Simulation summary

LaFAt2 (space group R3m), sheet, 3 layers | HSE06+D3 | mean nearest-neighbour (NN) spacing: 2.948 Å | vertical distance between the top and bottom atoms: 21.25 Å | mean layer spacing: 8.302 Å
Cr2B (space group I4/mcm), (101) surface, 11.4 Å film | r²SCAN | mean nearest-neighbour (NN) spacing: 2.114 Å | separation of the film's two opposite outermost atomic planes: 9.978 Å | shortest interatomic contact: 1.974 Å
Pt2SnBi, (001) thin film, about 15 Å thick ({10-10} on the underlying hexagonal axes), with P for the outermost Bi | PBEsol | mean nearest-neighbour (NN) spacing: 2.680 Å | vertical distance between the top and bottom atoms: 12.09 Å | shortest interatomic distance between a substituted site and the remainder of the film: 2.571 Å
Mg4CuZn, (100) thin film, about 13 Å thick, with Ca for the outermost Mg | PBEsol | mean nearest-neighbour (NN) spacing: 2.696 Å | vertical distance between the top and bottom atoms: 13.13 Å | shortest interatomic distance between a substituted site and the remainder of the film: 2.837 Å
tetragonal RbAuC2(110) surface (space group P4/mmm), 12.6 Å film | HSE06 | mean nearest-neighbour (NN) spacing: 1.923 Å | separation of the film's two opposite outermost atomic planes: 9.649 Å | shortest interatomic contact: 1.235 Å
orthorhombic GaB2P3(100) surface (space group Imm2), 8.4 Å film | HSE06 | mean nearest-neighbour (NN) spacing: 2.012 Å | separation of the film's two opposite outermost atomic planes: 7.369 Å | shortest interatomic contact: 1.926 Å
MgPbSSe (space group P-6m2), (11-20) surface, 3.9 Å film | r²SCAN | mean nearest-neighbour (NN) spacing: 2.619 Å | separation of the film's two opposite outermost atomic planes: 2.158 Å | shortest interatomic contact: 2.509 Å
tetragonal RhCu3(100) surface (space group I4/mmm), 7.3 Å film | r²SCAN | mean nearest-neighbour (NN) spacing: 2.525 Å | separation of the film's two opposite outermost atomic planes: 5.462 Å | shortest interatomic contact: 2.514 Å
tetragonal Ti4NbGe3(101) surface (space group I4/mcm), 11.3 Å film | r²SCAN | mean nearest-neighbour (NN) spacing: 2.613 Å | separation of the film's two opposite outermost atomic planes: 10.09 Å | shortest interatomic contact: 2.563 Å
Mg2Zn2Se3Te (space group Cm), (010) surface, 8.3 Å film | HSE06 | mean nearest-neighbour (NN) spacing: 2.479 Å | separation of the film's two opposite outermost atomic planes: 7.134 Å | shortest interatomic contact: 2.392 Å
tetragonal HfV2WN2(110) surface (space group P4mm), 4.3 Å film | r²SCAN | mean nearest-neighbour (NN) spacing: 2.049 Å | separation of the film's two opposite outermost atomic planes: 2.564 Å | shortest interatomic contact: 1.924 Å
monoclinic Bi4S5Se(010) surface (space group C2/m), 6.1 Å film | r²SCAN | mean nearest-neighbour (NN) spacing: 2.590 Å | separation of the film's two opposite outermost atomic planes: 6.285 Å | shortest interatomic contact: 2.511 Å
orthorhombic Ta3W2Mo(010) surface (space group Cmmm), 6.8 Å film | r²SCAN | mean nearest-neighbour (NN) spacing: 2.757 Å | separation of the film's two opposite outermost atomic planes: 4.491 Å | shortest interatomic contact: 2.749 Å
trigonal MgAu2ZnAl(11-20) surface (space group P3m1), 4.4 Å film | r²SCAN | mean nearest-neighbour (NN) spacing: 2.595 Å | separation of the film's two opposite outermost atomic planes: 2.438 Å | shortest interatomic contact: 2.554 Å
CaIr2GaSi (space group P4/nmm), (100) surface, 8.2 Å film | r²SCAN | mean nearest-neighbour (NN) spacing: 2.517 Å | separation of the film's two opposite outermost atomic planes: 6.309 Å | shortest interatomic contact: 2.328 Å
orthorhombic ZrSnSe4 (space group Cmc21), two-dimensional (2D) nanosheet, 3 layers | r2SCAN+D3(BJ) | mean nearest-neighbour (NN) spacing: 2.557 Å | vertical distance between the top and bottom atoms: 22.53 Å | mean layer spacing: 7.713 Å
PdNi2P (space group Cmcm), (001) surface, 13.0 Å film | r²SCAN | mean nearest-neighbour (NN) spacing: 2.249 Å | separation of the film's two opposite outermost atomic planes: 11.89 Å | shortest interatomic contact: 2.146 Å
orthorhombic ZrCuSi(001) surface (space group Pnma), 10.8 Å film | r²SCAN | mean nearest-neighbour (NN) spacing: 2.515 Å | separation of the film's two opposite outermost atomic planes: 9.879 Å | shortest interatomic contact: 2.387 Å
Co3Pt2Al, (110) film, about 8 Å thick ({110} on the underlying tetragonal axes), with Cu for the outermost Al | PBEsol | mean nearest-neighbour (NN) spacing: 2.474 Å | vertical distance between the top and bottom atoms: 5.843 Å | shortest interatomic distance between a substituted site and the remainder of the film: 2.454 Å
cubic Tl2GeF6(110) surface (space group Fm-3m), 12.0 Å film | r²SCAN | mean nearest-neighbour (NN) spacing: 2.054 Å | separation of the film's two opposite outermost atomic planes: 11.36 Å | shortest interatomic contact: 1.794 Å
Ag5Cu4 (space group Fmm2), (010) surface, 17.6 Å film | r²SCAN | mean nearest-neighbour (NN) spacing: 2.596 Å | separation of the film's two opposite outermost atomic planes: 15.86 Å | shortest interatomic contact: 2.436 Å
tetragonal AuAg4(110) surface (space group I4/mmm), 8.1 Å film | r²SCAN | mean nearest-neighbour (NN) spacing: 2.853 Å | separation of the film's two opposite outermost atomic planes: 6.086 Å | shortest interatomic contact: 2.837 Å
Cd2ZnSeTe2 (space group I-4m2), (100) surface, 6.6 Å film | HSE06 | mean nearest-neighbour (NN) spacing: 2.637 Å | separation of the film's two opposite outermost atomic planes: 4.928 Å | shortest interatomic contact: 2.605 Å
tetragonal V8Au(100) surface (space group I4/mmm), 4.4 Å film | r²SCAN | mean nearest-neighbour (NN) spacing: 2.441 Å | separation of the film's two opposite outermost atomic planes: 2.921 Å | shortest interatomic contact: 2.368 Å